DFT results

With TASK on r2SCAN+rVV10 geometries, we obtain for a shorted capacitor of tetragonal (P4mm) KNbO3 (001) between Au(001) electrodes (17 cation planes thick, ending in NbO2, fcc Au strained to fit the film, abrupt single-domain model) (remark: not checked against measurements; sensitive to the k-mesh; carriers spilled into the film in r2SCAN+rVV10, so barriers and fields reflect a pinned band edge, not the interface) an internal electric field along the film normal (positive along the polarization) of -0.1 MV/cm.
With r2SCAN ΔSCF on r2SCAN+rVV10 geometries, we obtain for a surface Ru atom (bonded to 9 Ru, and to O of the adsorbate; 0.1 Å above the adsorbate-free surface's top heavy atom) beside intact adsorbed HCOOH on pristine Ru(0001) (surface coverage 0.99 nm⁻²) (remark: at best metastable, as a reacted form is lower) a Ru 3d5/2 binding energy (referenced to the Fermi level, calibrated to one measured line) of 279.85 eV, a ΔEB(Ru 3d5/2) relative to the substrate line of -0.14 eV, an initial-state component of the Ru 3d5/2 binding energy shift with respect to the substrate line of -0.10 eV and a Ru 3d5/2 final-state shift vs. the substrate line of -0.04 eV.
With transition-state theory on r2SCAN+rVV10, we obtain for the reaction CH3(g) + H* → CH4(g) (abstraction by a radical) at a surface C atom on H-covered diamond(111) (lateral cell area of 0.88 nm²) (remark: this method missed its lab check on barriers) a log₁₀ of the rate of crossing the barrier from the gas, per free site, in s⁻¹, at p = 1 Torr and T = 700 °C of 2.6, a log₁₀ of the rate of crossing the barrier from the gas, per free site, in s⁻¹, at p = 1 Torr and T = 900 °C of 2.9 and a log₁₀ of the rate of crossing the barrier from the gas, per free site, in s⁻¹, at p = 1 Torr and T = 1100 °C of 3.1.
Calculations on gaseous GeF4(NH3) (name: amminetetrafluorogermanium) with ωB97X-D3(BJ) yield a zero-point energy of 1.346 eV.